{"compound": "Ba₃MgGe₂", "space_group": "Ibam, No. 72", "method": "HSE06 + spin-orbit coupling", "undoped Seebeck coefficient α at room temperature (scattering rate ∝ DOS) [μV/K]": -640, "undoped Seebeck coefficient α at 600 K (scattering rate ∝ DOS) [μV/K]": -383, "undoped Seebeck coefficient α at 900 K (scattering rate ∝ DOS) [μV/K]": -260}
{"compound": "CaSnTeO₆", "space_group": "P3̄1c, No. 163", "system": "CB electrons", "method": "HSE06 + spin-orbit coupling", "thermoelectric power at room temperature and a carrier density of 1e+18 cm⁻³ [μV/K]": -383, "thermoelectric power at room temperature and a carrier density of 1e+19 cm⁻³ [μV/K]": -194, "thermoelectric power at room temperature and a carrier density of 1e+20 cm⁻³ [μV/K]": -59}